1. Os2TiZnBa4O12 (space group R-3m, No. 166): r²SCAN crystal density 7.83 g/cm^3, energy relative to the most stable decomposition products -3 meV atom⁻¹, cohesive energy of the solid 5.69 eV/atom
2. Sr2MnP2 (space group Cmc21): r2SCAN linear response, Monte Carlo linear-response Néel temperature TN 98 K
3. Ag2PbO2 (silver plumbite) (space group C2/c, No. 15): GGA-PBE crystal density 8.07 g/cm^3, energy relative to the most stable decomposition products -7 meV atom⁻¹, cohesive energy of the solid 3.38 eV/atom
4. V2MgO5 (space group Cmcm, No. 63): the learned potential PET-OMATPES, at its own relaxed structure and not DFT's volume after relaxation with a machine learning potential 12.65 A^3/atom, formation energy ΔEf with structures relaxed and evaluated by a machine-learned interatomic potential -2.680 eV/atom, formation energy with respect to competing phases, with relaxations and energies from the same ML interatomic potential 39 meV atom⁻¹
5. Cd2Hg3O4 (space group C2/m, No. 12): r²SCAN crystal density 9.84 g/cm^3, energy relative to the most stable decomposition products 10 meV atom⁻¹, cohesive energy of the solid 2.40 eV/atom
6. AlO(OH) (aluminium oxide hydroxide) (space group Pmn21, No. 31): r2SCAN+rVV10 crystal density 3.56 g/cm^3, energy relative to the most stable decomposition products 22 meV atom⁻¹, cohesive energy of the solid 5.47 eV/atom; vs measured: density = 3.533 g/cm³ (δ)
7. Li2Co3I8 (space group R-3m): r2SCAN+U total magnetic moment per atom 0.00 μ_B/atom
8. Fe3MgB8O16 (space group P-4, No. 81): r2SCAN+U crystal density 3.75 g/cm^3, energy relative to the most stable decomposition products 60 meV atom⁻¹
9. Cu2O(SO4) (space group C2/m): r²SCAN crystal density 4.17 g/cm^3, energy relative to the most stable decomposition products 14 meV atom⁻¹, cohesive energy of the solid 4.21 eV/atom; vs measured: density = 4.171 g/cm³ (dolerophanite, 298 K, X-ray diffraction)
10. CsHg3SbO6 (space group R-3): r2SCAN+rVV10 total magnetic moment per atom 0.00 μ_B/atom
11. ordered Hg0.8Cd0.2O (space group Ama2, No. 40): r2SCAN+rVV10 average volume per atom 15.5 A^3/atom
12. Be2CuHf4 (space group Cmmm, No. 65): r²SCAN average volume per atom 16.6 A^3/atom